Q: What does r2SCAN give for the complex formed by a S dopant on an O site and an O vacancy (SO–VO) in m-HfO2 (+2 charge state, on the oxygen site with 3 hafnium neighbors between 2.04 and 2.14 Å) (remark: such values missed their lab check)?
A: The initial-state O 1s binding-energy shift from the perfect crystal (one atom 2.5 Å from the defect's centre) is 0.65 eV, the initial-state O 1s binding-energy shift from the perfect crystal (one atom 2.6 Å from the defect's centre) is 0.51 eV, the initial-state O 1s binding-energy shift from the perfect crystal (one atom 2.8 Å from the defect's centre) is 0.28 eV, the initial-state O 1s binding-energy shift from the perfect crystal (one atom 3.0 Å from the defect's centre) is 0.87 eV, the initial-state O 1s binding-energy shift from the perfect crystal (one atom 3.1 Å from the defect's centre) is 0.28 eV and the initial-state O 1s binding-energy shift from the perfect crystal (one atom 3.2 Å from the defect's centre) is 0.25 eV.